First-principles data

RPBE on rescaled rev-vdW-DF2 geometries run on single Ge-for-Ni substitution 1.4 Å under the terminating Al plane of NiAl(100) (remark: the same calculation in rev-vdW-DF2 missed its lab check on pure metals; metastable, as the impurity lies over 1 eV lower away from the site; reference state: run without spin, though it may be magnetic) finished: segregation energy (from the like site 4.3 Å deep, negative if this site is favored) = -0.27 eV
B2GP-PLYP-D3(BJ)//ωB97X-D3(BJ) run on gas-phase electron-impact dissociative ionization AlH2(AsH3) + e⁻ → AsH3⁺ + AlH2 + 2e⁻ (remark: not checked against measurements) finished: thermochemical threshold energy at 0 K = 10.09 eV
rev-vdW-DF2//r2SCAN+rVV10 run on Rh(111) (one adatom), reaction RhCl2(PMe3)2* → RhCl2(PMe3)2(g) at the added Rh atom (originally bonded to 3 Rh), periodic surface cell, 1.55 nm² in area (remark: not checked against measurements; a state may be metastable; its electronic state is in doubt; r2SCAN+rVV10's magnetism here may be an artefact) finished: desorption energy of the etch product = 3.82 eV
transition-state theory on optB88-vdW//r2SCAN+rVV10 run on amorphous SiO2 surface bearing 4.1 OH groups per nm², reaction [C5H13O2Si]* + Ru(chd)(CO)3 → [C5H13O2Si]Ru(chd)(CO)2* + CO (Ru(chd)(CO)3 = tricarbonyl(1,3-cyclohexadiene)ruthenium) at a full inhibitor layer of trimethoxy(propyl)silane (bound by Si(nPr)(OMe)3 + H* → SiC5H13O2* + CH4O; 2.8 per nm²), less one molecule per cell,, surface cell area 1.45 nm², p = 10 Pa (remark: not checked against measurements; an unconfirmed saddle; one patch of a glass that a learned potential made; the separated products may be too high; the slab has a lower form; with estimated vibrations) finished: log10 of the net rate per site in s⁻¹, ignoring competing reactions (150 °C) = -13.0, log10 of the net rate per site in s⁻¹, ignoring competing reactions (250 °C) = -10.9, log10 of the net rate per site in s⁻¹, ignoring competing reactions (350 °C) = -9.4
LAK + Boltzmann transport with a constant relaxation time run on ZrPdGe (space group Pnma), at the r2SCAN equilibrium geometry, lattice constants ordered b < a < c (remark: the same calculation in r2SCAN missed its lab check on Hall coefficients for a constant mean free path; its Fermi surface is small, so slight doping could change this greatly) finished: ordinary weak-field Hall coefficient at 295 K (negative if electron-like) (field along a) = -266 ×10⁻¹⁰ m³/C, ordinary weak-field Hall coefficient at 295 K (negative if electron-like) (field along b) = 92.0 ×10⁻¹⁰ m³/C, ordinary weak-field Hall coefficient at 295 K (negative if electron-like) (field along c) = 91.0 ×10⁻¹⁰ m³/C, ordinary weak-field Hall coefficient at 295 K (negative if electron-like) (averaged over directions) = -27.5 ×10⁻¹⁰ m³/C
DFT-r2SCAN run on wurtzite-structure GaN containing 16.7 at.% zinc and 16.7 at.% hafnium relative to total cations, (0001)-oriented film at 0% biaxial strain, single Ga32Zn8Hf8N48 special quasirandom structure (remark: not checked against measurements) finished: static permittivity perpendicular to c (at fixed strain) = 10.79, static permittivity along c (at fixed strain) = 13.39
DFT-r2SCAN run on germanium, As_Ge center finished: Bader charge of the As atom (defect charge +1) = -0.43 e
transition-state theory on rev-vdW-DF2//r2SCAN+rVV10 run on OH-terminated 4H-SiC(0001) (one OH per surface Si atom), MoO2Cl2 adsorbed, surface cell area 0.98 nm², p = 10 Pa (remark: not checked against measurements; on the hexagonally stacked one of this polytype's two terraces) finished: log10 of the equilibrium fractional coverage by the intact molecule, ignoring reactions (250 °C) = -10.0
r2SCAN molecular dynamics run on HfO2, recoiling O atom, monoclinic baddeleyite structure, axes a < b < c, β = 99°, bonded to 4 Hf, 192-atom cell at 0 K, kicked about 3° off the line of one of its bonds, towards that neighbour, 3° from pointing at a bonded neighbour, 53° from the c axis, on a line that passes 0.1 Å from the Hf atom 2.1 Å ahead, one trajectory after a recoil of 35.7 eV (remark: the pseudopotentials are a few % off in the closest collision) finished: time of the highest potential energy = 6.3 fs, distance of the struck atom from its site (at the highest potential energy) = 0.98 Å, closest Hf-Hf approach in the cell = 2.66 Å, closest Hf-O approach in the cell = 1.18 Å, closest O-O approach in the cell = 1.56 Å
r2SCAN+rVV10 run on tetragonal P42/nmc ZrO2 with Ni substituting 9.38% of the cation sites and charge-compensating vacancies on 4.69% of the O sites, fully relaxed, single Zr29Ni3O61 SQS (remark: not checked against measurements) finished: Hill bulk modulus = 184 GPa, Hill shear modulus = 58 GPa
ωB97M-V//ωB97X-D3(BJ) run on gas-phase dissociation Et2S → CH3CHSCH2CH3 + H, parent molecule: diethyl sulfide (remark: not checked against measurements) finished: bond dissociation energy at 0 K = 3.89 eV
RPBE on rescaled rev-vdW-DF2 geometries run on one W atom filling a monovacancy 2.2 Å beneath the Ti(0001) surface (remark: the same calculation in rev-vdW-DF2 missed its lab check on pure metals; magnetic, but relaxed without spin) finished: substitution energy (W taken from solid W, Ti returned to solid Ti) = 0.62 eV
r2SCAN on r2SCAN+rVV10 geometries run on amorphous SiO2 (OH/Si = 1/6, modeled as Si36O75H6), reaction Si-OH + H2O → Si-OH + H2O of one molecule with one Si-OH bond, scission of one typical 1.62 Å bond, first shell of attacked Si: 4 O, of departing O: 1 H + 1 Si, O-centered angle involving this bond 118° (remark: the same calculation in r2SCAN+rVV10 missed its lab check on reaction energies; the glass is a bond-switching model; an exchange, so it measures only a rearrangement of the glass) finished: reaction energy (from the free gas and the empty glass, with the by-product removed to the gas, negative if favourable) = 0.00 eV
scalar-relativistic r2SCAN run on an isolated pair of neutral Ga and Br atoms, lowest electronic state found, the interaction energy over the bare nuclei's repulsion (remark: not checked against measurements) finished: screening function (1.2 Å apart) = 0.00361, screening function (1.3 Å apart) = 0.00246, screening function (1.4 Å apart) = 0.00161, screening function (1.5 Å apart) = 0.000969, screening function (1.6 Å apart) = 0.000496, screening function (1.8 Å apart) = -0.000113
ωB97M-V//PBE0-D3(BJ) run on the gas-phase reaction SnHCl3 → SnCl3 + H finished: bond dissociation enthalpy at 298 K = 292.2 kJ/mol, Gibbs energy of reaction at 298 K and 1 bar = 257 kJ/mol, Gibbs energy of reaction at 500 K and 1 bar = 232 kJ/mol, Gibbs energy of reaction at 700 K and 1 bar = 208 kJ/mol
RPBE ΔSCF on r2SCAN+rVV10 geometries run on pristine TiN(100), C atom (bonded to H and 2 C, and to Ti of the surface) of intact adsorbed CoCp(CO)2, coverage 0.86 × 10¹⁴ cm⁻² (remark: not checked against measurements; partly dissociated, with a bond stretched by over 18%) finished: core-level C 1s binding-energy shift (relative to C bonded to H, 2 C and Co in gaseous CoCp(CO)2, after adding the adsorbate-free surface's work function) = -4.18 eV
harmonic transition-state theory on RPBE//rev-vdW-DF2 run on dissociation of adsorbed cyclo[CCHCHCHCH] into cyclo[CCCHCHCH]* and H* on Co/Si-terminated CoSi(100) finished: log10 of the forward rate constant in s⁻¹ (200 °C) = 3.9, log10 of the forward rate constant in s⁻¹ (300 °C) = 5.5, log10 of the forward rate constant in s⁻¹ (400 °C) = 6.6, log10 of the backward rate constant in s⁻¹ (300 °C, per site at unit coverages) = 11.0
a collision-limit estimate on PBE0-D3(BJ) run on gas-phase reaction Y(NHtBu)3 → Y(NHtBu)2 + NHtBu (remark: not checked against measurements) finished: log10 of an upper bound on the high-pressure rate constant in s⁻¹ (200 °C) = -19.7, log10 of an upper bound on the high-pressure rate constant in s⁻¹ (300 °C) = -12.5, log10 of an upper bound on the high-pressure rate constant in s⁻¹ (400 °C) = -7.5
B2GP-PLYP-D3(BJ)//ωB97X-D3(BJ) run on gaseous SnCl(NMe2)2, name: chlorobis(dimethylamido)tin (remark: not checked against measurements) finished: vertical ionization energy = 7.44 eV, vertical electron affinity = 2.02 eV, adiabatic electron affinity = 2.69 eV, anion vertical detachment energy = 3.29 eV
scalar-relativistic MP2 run on an isolated pair of neutral Li and Fe atoms, lowest electronic state found, relative to the separate atoms (remark: not checked against measurements) finished: interaction energy (0.7 Å apart) = 61.74 eV, interaction energy (0.8 Å apart) = 36.38 eV, interaction energy (0.9 Å apart) = 21.80 eV, interaction energy (1 Å apart) = 13.72 eV, interaction energy (1.1 Å apart) = 8.160 eV, interaction energy (1.2 Å apart) = 5.461 eV
RPBE + Boltzmann transport with electron-phonon scattering run on CaGe (space group Cmcm), cell edges c, a, b in order of increasing length (remark: the same calculation in r2SCAN missed its lab check on Hall coefficients for a constant mean free path; so anisotropic that a polycrystal's value can lie far from the mean; the functionals disagree on the Hall coefficient's sign) finished: ordinary weak-field Hall coefficient at 295 K (negative if electron-like) (field along a) = -9.71 ×10⁻¹⁰ m³/C, ordinary weak-field Hall coefficient at 295 K (negative if electron-like) (field along b) = 9.93 ×10⁻¹⁰ m³/C, ordinary weak-field Hall coefficient at 295 K (negative if electron-like) (field along c) = 3.04 ×10⁻¹⁰ m³/C, ordinary weak-field Hall coefficient at 295 K (negative if electron-like) (averaged over directions) = 1.09 ×10⁻¹⁰ m³/C, phonon-limited Hall mobility at 295 K (from the means over directions) = 3.1 cm²/(V s)
PBEsol on r2SCAN geometries run on aluminum arsenide (space group F-43m), (111) coherent twin boundary, twinned by rotation, not reflection, normal strain −3%, stress held constant and its work counted finished: step in an electron's potential energy across the fault (going towards the cation face) = 0.036 eV
RPBE//rev-vdW-DF2 run on iodine loss from adsorbed SiF3I (SiF3I* → SiF3* + I*) on the Ni/Si-terminated NiSi(010) slab with bulk axes b < a < c finished: energy of the transition state relative to the gas-phase reactant = 0.64 eV
harmonic transition-state theory on RPBE//rev-vdW-DF2 run on Ru(C2H5)(CO)2* → Ru(C2H5)(CO)* + CO* on Ru(10-11) finished: log10 of the forward rate constant in s⁻¹ (200 °C) = 12.8, log10 of the forward rate constant in s⁻¹ (300 °C) = 12.8, log10 of the forward rate constant in s⁻¹ (400 °C) = 12.8, log10 of the backward rate constant in s⁻¹ (300 °C, per site at unit coverages) = 9.7